optB88-vdW//r2SCAN+rVV10 run on clean Ru(0001), reaction CCTBA → Co2(CO)5(C6H10)* + CO* (CCTBA = dicobalt hexacarbonyl tert-butylacetylene), slab cell with a surface area of 1.01 nm² (remark: not checked against measurements; other bonds change too) finished: reaction energy with the products still adsorbed and the surface annealed, referenced to the separated reactants = -6.32 eV
HSE06-D3(BJ)//r2SCAN+rVV10 run on clean silicon (001) surface with a 2×1 reconstruction, reaction PH2C(CH3)3(g) → PHC(CH3)3* + H* (dissociative adsorption) at neighbouring atoms of two dimers in one row (bare Si and bare Si), lateral cell area of 2.36 nm² (remark: not checked against measurements; the path was followed in a higher electronic state) finished: reaction energy relative to the separated reactants = -2.39 eV
rev-vdW-DF2 on r2SCAN+rVV10 geometries run on glassy phosphosilicate network of composition Si32P4O74 with 0.125 P atoms per Si, reaction P-O + H2O → P-OH + H-O of one molecule with one P-O bond, one representative 1.54 Å P–O bond in a 157° P–O–Si linkage, with 4 O ligands on the attacked P and 1 P and 1 Si on the leaving O (remark: the same calculation in r2SCAN+rVV10 missed its lab check on reaction energies; the glass is a bond-switching model) finished: energy of reaction from the separated gas molecule and glass, negative when energetically favored = 0.45 eV
RPBE//rev-vdW-DF2 run on AlHI* ⟶ AlH* + I* at the Al-terminated (110) facet of γ-phase TiAl (remark: this method puts whole depositions too far uphill) finished: reaction energy E_rxn, non-interacting separate adsorbates = 0.16 eV
rev-vdW-DF2 run on the reaction CH2CHCHCH* → CHCHCHCH* + H* on Mo(110) (remark: not checked against measurements) finished: reaction energy E_rxn, non-interacting separate adsorbates = -0.62 eV
r2SCAN+rVV10 run on amorphous SiO2 after drying, with exposed, strained Si and a free OH coverage of 1.4 per nm², reaction O-H* + SnCl4 → O-SnCl3* + HCl, slab cell with a surface area of 1.45 nm² (remark: not checked against measurements; one patch of a glass that a learned potential made; the slab has a lower form) finished: adsorbed-product state energy with respect to the isolated reactants = -0.13 eV, energy of the separated products relative to the separated reactants = 0.16 eV, desorption energy E_des of the gas-phase product = 0.29 eV
rev-vdW-DF2 run on *NH3 + *Cl → *NH2 + *HCl on Rh(111) (remark: not checked against measurements) finished: reaction energy E_rxn, non-interacting separate adsorbates = 1.65 eV
rev-vdW-DF2 run on surface decomposition of CH2CH* to CH2C* + H* on the Si termination of tetragonal-phase WSi2(112) (remark: not checked against measurements; the surface itself rearranges) finished: reaction energy E_rxn, non-interacting separate adsorbates = -0.16 eV
r2SCAN+rVV10//rev-vdW-DF2 run on surface reaction AlHF_ads → AlF_ads + H_ads on IrAl(110), Al/Ir termination (remark: this method puts whole depositions too far uphill; a bond is so stretched that an adsorbate may be little more than its pieces) finished: reaction energy E_rxn, non-interacting separate adsorbates = -0.10 eV
rev-vdW-DF2 run on reaction Ta((CH3)3CN)(N(CH3)2)2* → Ta((CH3)3CN)(N(CH3)2)* + N(CH3)2* on Si-terminated TaSi2(10-12) (remark: this method puts whole depositions too far uphill) finished: reaction energy E_rxn, non-interacting separate adsorbates = -0.66 eV
r2SCAN+rVV10//rev-vdW-DF2 run on reaction CNH2* → CNH* + H* on Si-terminated ZrSi2(021) (axes c < a < b) (remark: not checked against measurements) finished: reaction energy E_rxn, non-interacting separate adsorbates = -0.40 eV
r2SCAN+rVV10 run on clean TiN(100), reaction MoCl5 → MoCl4* + Cl* at a full inhibitor layer of butanal (bound by butanal → C4H7O* + ½ H2; 5.6 per nm²), slab cell with a surface area of 1.78 nm² (remark: not checked against measurements; other bonds change too; the inhibitors move aside, over an unknown barrier) finished: adsorbed-product state energy with respect to the isolated reactants = -1.16 eV
r2SCAN+rVV10//rev-vdW-DF2 run on Ta(CH3OH)(CH3O)N(ads) → Ta(CH3O)N(ads) + CH3OH(ads) on ε-TaN(10-11) (N termination) (remark: this method puts whole depositions too far uphill) finished: reaction energy E_rxn, non-interacting separate adsorbates = -0.04 eV
optB88-vdW//rev-vdW-DF2 run on reaction Ru(Cp)* + H* → Ru* + CpH* on Ru/Si-terminated CsCl-type RuSi(110) (remark: this method puts whole depositions too far uphill) finished: reaction energy E_rxn, non-interacting separate adsorbates = 1.34 eV
RPBE//rev-vdW-DF2 run on reaction RuCl* → Ru* + Cl* on Al-terminated RuAl(100) precovered with 5.6 CH3 per nm², lateral cell area: 1.07 nm² (remark: this method puts whole depositions too far uphill) finished: reaction energy E_rxn, non-interacting separate adsorbates = -0.26 eV
r2SCAN+rVV10 run on otherwise clean silicon (001)-2×1 surface with one tin atom just beneath the site, reaction H* + H* → H2(g) (recombinative desorption) at neighbouring atoms of two dimers in one row (Si-H and Si-H), lateral cell area of 2.36 nm² (remark: not checked against measurements) finished: energy of reaction to the separated products = 1.84 eV, pre-desorption reaction energy (to adsorbed products) = 1.78 eV, desorption energy E_des (gaseous product) = 0.07 eV
optB88-vdW//r2SCAN+rVV10 run on native copper oxide modeled as Cu2O(100) with 5.6 bridging OH nm⁻², reaction O-[C6H11]* + Hf(NMe2)4 → O-Hf(NMe2)3* + [C6H11]NMe2 (Hf(NMe2)4 = tetrakis(dimethylamido)hafnium) at a full inhibitor layer of 3-hexyne (bound by hexyne + H* → C6H11*; 2.8 per nm²), less one molecule per cell,, slab cell with a surface area of 1.43 nm² (remark: not checked against measurements) finished: adsorbed-product state energy with respect to the isolated reactants = 0.52 eV
r2SCAN+rVV10//rev-vdW-DF2 run on dissociation of SiCl2OCH(CH2N(CH3)2)(CH3)* into dmap* and SiCl2* on Ni/Si-terminated NiSi(111), dmap: 1-dimethylamino-2-propoxide (remark: not checked against measurements) finished: reaction energy E_rxn, non-interacting separate adsorbates = -0.31 eV
rev-vdW-DF2 run on the reaction Mo(Cp)* → Mo* + (Cp)* on Si-terminated Mo3Si(110) (remark: this method puts whole depositions too far uphill) finished: reaction energy E_rxn, non-interacting separate adsorbates = 2.14 eV
rev-vdW-DF2 run on surface reaction TaI5* + Al* → TaI4* + AlI* on the Al-terminated Al3Ta(110) surface (remark: this method puts whole depositions too far uphill; the surface itself rearranges) finished: reaction energy E_rxn, non-interacting separate adsorbates = -1.04 eV
r2SCAN+rVV10 run on (0001) surface of titanium carrying 5.1 Cl per nm² on the terrace, etch step *TiCl2 + *Cl → TiCl3(g) (the Ti is an adatom, and takes Cl from the terrace), A = 1.19 nm² per surface cell (remark: not checked against measurements; r2SCAN+rVV10's magnetism here may be an artefact; the product is barely a minimum) finished: energy change of the surface reaction up to the adsorbed products, without desorption = 0.23 eV
rev-vdW-DF2 run on F atom transfer from adsorbed SiF4 to the Si-terminated NbSi2(10-12) surface, leaving SiF3* (remark: not checked against measurements) finished: reaction energy E_rxn, non-interacting separate adsorbates = -0.31 eV
rev-vdW-DF2 run on reaction Ir(MeCp)* → Ir(cyclo[C(CH2)CHCHCHCH])* + H* on Ir(111) (remark: this method puts whole depositions too far uphill) finished: reaction energy E_rxn, non-interacting separate adsorbates = 0.12 eV
optB88-vdW//rev-vdW-DF2 run on C2H4(a) → 2 CH2(a) over the Al/Ni-terminated NiAl(110) facet (remark: not checked against measurements) finished: reaction energy E_rxn, non-interacting separate adsorbates = 1.12 eV
rev-vdW-DF2 run on elementary step Al(CH3)2Cl* + ScBr3* → Al(CH3)2BrCl* + ScBr2* on Al/Sc-terminated Al3Sc(111) (remark: this method puts whole depositions too far uphill) finished: reaction energy E_rxn, non-interacting separate adsorbates = 1.08 eV
r2SCAN+rVV10 run on clean Si(001)-2×1, reaction Sb (second layer) + Si (top layer) → Sb (top layer) + Si (second layer) (direct exchange between the top two layers; the two bonded atoms swap places directly, with no adatom or vacancy to help), 2.36 nm² cell (remark: not checked against measurements; a bare dimer is flat rather than buckled in some state) finished: reaction energy (negative = exothermic) = -1.24 eV
r2SCAN+rVV10//rev-vdW-DF2 run on O atom transfer from adsorbed CH3O to the Si-terminated CoSi2(111) surface, leaving CH3* (remark: not checked against measurements) finished: reaction energy E_rxn, non-interacting separate adsorbates = -0.44 eV
rev-vdW-DF2 run on the reaction H2* → 2 H* on Hf/N-terminated HfN(100) (remark: not checked against measurements; the program warned about an electronic state) finished: reaction energy E_rxn, non-interacting separate adsorbates = -0.57 eV
rev-vdW-DF2//r2SCAN+rVV10 run on bare (110)-oriented rutile GeO2 surface, etch step HBr(g) → Br (on 1 Ge) + H (on 1 O) (HBr splitting its H-Br bond, starting over Ge and O), 1.07 nm² slab model (remark: not checked against measurements; sensitive to the slab's thickness) finished: reaction energy from separated reactants to product = -1.71 eV
optB88-vdW//rev-vdW-DF2 run on surface reaction AlClI3_ads → AlClI2_ads + I_ads on RhAl(110), Al/Rh termination (remark: this method puts whole depositions too far uphill; a pose with a barely broken bond is lower) finished: reaction energy E_rxn, non-interacting separate adsorbates = -0.68 eV
r2SCAN+rVV10//rev-vdW-DF2 run on decomposition of adsorbed Mo((CH3)3CN)(NH2) to adsorbed Mo(NH2) and (CH3)3CN on the (001) surface of β-Mo2N terminated by molybdenum and nitrogen (remark: this method puts whole depositions too far uphill; the program warned about an electronic state) finished: reaction energy E_rxn, non-interacting separate adsorbates = 1.14 eV
rev-vdW-DF2 on r2SCAN+rVV10 geometries run on a-HfO2, reaction Hf-O + HF → Hf-F + H-O of one molecule with one Hf-O bond, lowest value found among bonds of this type (remark: the same calculation in r2SCAN+rVV10 missed its lab check on reaction energies; a learned potential made the glass; the search is unsure in glasses with a metal; the attacked bond doesn't fully break) finished: energy of reaction from the separated gas molecule and glass, negative when energetically favored = -1.38 eV